First-principles data

## tetragonal NbFePd14 [No. 123], Au atom occupying a Pd lattice site (site 4 of 5), 1-in-28 replacement
hybrid DFT (HSE06) results
electronic density of states near the Fermi level (within about 0.4 eV): 0.534 states/eV per atom
degree of spin polarisation around EF: -22.24 %
net magnetic moment of the simulation cell (spin only): 9.64 Bohr magnetons
maximum local spin moment: 3.843 Bohr magnetons

## tetragonal HfPt6Cu [No. 123]
DFT (r2SCAN) results
electronic density of states near the Fermi level (within about 0.4 eV): 0.749 states/eV per atom

## khatyrkite (Al2Cu), Ni atom occupying an Al lattice site, doped with 3.12% nickel
DFT (LDA) results
electronic density of states near the Fermi level (within about 0.4 eV): 0.345 states/eV per atom

## monoclinic Y8C4Bi [No. 12]
DFT (PBEsol) results
electronic density of states near the Fermi level (within about 0.4 eV): 0.727 states/eV per atom

## tetragonal Ti2Ag [No. 139], Na atom occupying an Ag lattice site, 1-in-9 replacement
HSE12s results
electronic density of states near the Fermi level (within about 0.4 eV): 0.534 states/eV per atom

## monoclinic Y6GaAs2Se3 [No. 12], neutral interstitial C atom, calculated in a cell of 36 atoms
DFT (LDA) results
electronic density of states near the Fermi level (within about 0.4 eV): 0.299 states/eV per atom

## monoclinic Ga3SiSn4Bi4 [No. 8]
DFT (r2SCAN) results
electronic density of states near the Fermi level (within about 0.4 eV): 0.436 states/eV per atom
frequency of the highest optical mode at Γ in the computed cell: 184.1 cm-1

## monoclinic Ta4NbFe [No. 12]
DFT (PBEsol) results
electronic density of states near the Fermi level (within about 0.4 eV): 0.826 states/eV per atom
degree of spin polarisation around EF: 0.59 %
shear modulus (VRH average): 77.00 GPa
Hill Young's modulus EH: 206.4 GPa
frequency of the highest optical mode at Γ in the computed cell: 242.8 cm-1
maximum local spin moment: 0.336 Bohr magnetons

## La6As3TeSe2 [P-1], neutral La vacancy (next to 3 As, 1 Se and 2 Te), 36-atom cell
DFT (r2SCAN) results
electronic density of states near the Fermi level (within about 0.4 eV): 0.352 states/eV per atom

## tetragonal TaCu3Zn2 [No. 123], Sn atom occupying a Ta lattice site, 1-in-4 replacement
DFT (PBEsol) results
electronic density of states near the Fermi level (within about 0.4 eV): 0.360 states/eV per atom

## tetragonal Ti3Ru [No. 123]
r2SCAN+SOC results
electronic density of states near the Fermi level (within about 0.4 eV): 1.108 states/eV per atom

## tetragonal La2Pd2In [No. 127]
r2SCAN-L results
electronic density of states near the Fermi level (within about 0.4 eV): 0.671 states/eV per atom

## A15 Cr3Pt [Pm-3n], Re substituting for Pt, 25% Re
vdW-DF-C09 results
electronic density of states near the Fermi level (within about 0.4 eV): 1.264 states/eV per atom

## orthorhombic Ta2WVS8 [No. 25], Cl atom occupying a S lattice site (next to 1 Ta and 2 V), 1-in-16 replacement
r2SCAN+D3(BJ)-ATM results
electronic density of states near the Fermi level (within about 0.4 eV): 0.348 states/eV per atom
degree of spin polarisation around EF: -29.85 %
net magnetic moment of the simulation cell (spin only): 3.071 Bohr magnetons
maximum local spin moment: 1.157 Bohr magnetons

## tetragonal Zn3Al [No. 139], Ge atom occupying an Al lattice site, 1-in-8 replacement
AM05 results
electronic density of states near the Fermi level (within about 0.4 eV): 0.317 states/eV per atom

## Mo3Co2N [P4132], neutral N vacancy, 24-atom cell
optB88-vdW results
electronic density of states near the Fermi level (within about 0.4 eV): 1.092 states/eV per atom
degree of spin polarisation around EF: -24.85 %
net magnetic moment of the simulation cell (spin only): 6.994 Bohr magnetons
maximum local spin moment: 1.047 Bohr magnetons

## hexagonal LuIrAl [No. 189]
rev-vdW-DF2 results
electronic density of states near the Fermi level (within about 0.4 eV): 0.607 states/eV per atom

## HfTiW14 [Cmmm], neutral W vacancy (site 6 of 6), 32-atom cell
DFT (r2SCAN) results
electronic density of states near the Fermi level (within about 0.4 eV): 0.538 states/eV per atom

## InTe [Fm-3m], Sb substituting for In, 3.7% Sb
HSE12s results
remark: doubtful: the k-mesh, or the interpolation on it, may be too coarse
electronic density of states near the Fermi level (within about 0.4 eV): 0.435 states/eV per atom

## Ni7Au2 [P-31m], neutral Ni-on-Au antisite, 27-atom cell
mBEEF results
remark: doubtful: the cells may be in different spin or electronic states, so their differences needn't come from the stated change
electronic density of states near the Fermi level (within about 0.4 eV): 0.781 states/eV per atom
degree of spin polarisation around EF: -63.90 %
net magnetic moment of the simulation cell (spin only): 18.61 Bohr magnetons
maximum local spin moment: 0.984 Bohr magnetons

## BaLaGe2 [Cmcm]
DFT (PBEsol) results
electronic density of states near the Fermi level (within about 0.4 eV): 0.677 states/eV per atom

## Zr3TiMo2N6 [C2/m]
DFT (PBEsol) results
electronic density of states near the Fermi level (within about 0.4 eV): 0.423 states/eV per atom
shear modulus (VRH average): 152.1 GPa
Hill Young's modulus EH: 384.7 GPa
Voigt-Reuss-Hill Poisson ratio ν_VRH: 0.265
longitudinal wave velocity of the polycrystalline aggregate: 7.961 km/s
transverse wave speed cT in a polycrystalline solid: 4.501 km/s

## tetragonal Nb2MoNi [No. 123], vanadium atom occupying a Nb lattice site, 1-in-16 replacement
r2SCAN+SOC results
electronic density of states near the Fermi level (within about 0.4 eV): 0.805 states/eV per atom

## monoclinic Li4MgCdCo2N4 [No. 6]
PBEsol+SOC results
remark: not the ground state
electronic density of states near the Fermi level (within about 0.4 eV): 0.439 states/eV per atom
maximum local spin moment: 2.103 Bohr magnetons
maximum absolute m_orb over all atomic sites: 0.140 Bohr magnetons